Crystal & Space group & Functional & Compression modulus [GPa] \\
\hline
LaPtNi$_{4}$ & Cmmm & r2SCAN meta-GGA & 157 \\
SnSbO$_{2}$Cl & Cmcm & MACE-MPA-0 (machine-learned potential) & 52 \\
Sc6Sn2Si & P-62m & DFT (PBEsol) & 80 \\
CaFeIrP$_{2}$ & I$\bar{4}$m2 & DFT (PBEsol) & 137 \\
Hf$_{3}$TiPd$_{2}$ & P4mm & DFT (PBEsol) & 149 \\
Zr$_{4}$MoGe$_{3}$ & I4/mcm & r2SCAN meta-GGA & 148 \\
tetragonal RbK2ReO4 & #82 & r2SCAN meta-GGA & 35 \\
Fe2Pd8Sb & C2/m & DFT (PBEsol) & 183 \\
HfZr$_{6}$Ti$_{5}$Fe$_{2}$Se$_{4}$ & Cm & PET-OMat-S (machine-learned potential) & 118 \\
Zr$_{6}$RuSe$_{2}$ & P$\bar{6}$2m & HSE12s & 131 \\
Cu$_{2}$In$_{2}$SeS$_{3}$ & C2 & r2SCAN meta-GGA & 70 \\
InAl$_{2}$C & C2/m & SevenNet-l3i5 (machine-learned potential) & 78 \\
Zr$_{4}$Pt$_{4}$Si$_{3}$Ge & Pm & PET-OMat-S (machine-learned potential) & 176 \\
Sn$_{5}$Si$_{3}$Ge$_{8}$ & Pm & optB88-vdW & 48 \\
Cs4H2FBr & Pmmm & DFT (PBEsol) & 14 \\
Pd$_{4}$Ge$_{4}$Se$_{3}$S & P1 & PET-OMat-S (machine-learned potential) & 97 \\